Task: estimate the r2SCAN+rVV10 result for C₈H₁₄Cl₂Cu₂N₄S₂ (space group P2₁/c, no. 14).
Answer: minimum nitrogen–hydrogen bond distance d_min 1.02 Å, minimum carbon–hydrogen bond distance d_min 1.08 Å, minimum carbon–nitrogen bond distance d_min 1.31 Å, minimum carbon–sulfur bond distance d_min 1.71 Å, minimum copper–nitrogen bond distance d_min 1.98 Å and minimum hydrogen–chlorine bond distance d_min 2.14 Å

Task: estimate the r²SCAN result for Sb₇Ti₁₀ (space group P3̄1m, no. 162).
Answer: absorption cross section per unit volume of a small sphere in water from 400 to 700 nm 17 μm²/μm³ and absorption cross section per unit volume of a small sphere in water from 700 to 1350 nm 5.7 μm²/μm³